Computed values

Q: What does PET-OMAD-S (machine-learned potential) give for Zr6SiP2 [P-62m, hexagonal]?
A: The lowest zone-centre optic mode frequency (negative when imaginary) is 107.5 cm⁻¹.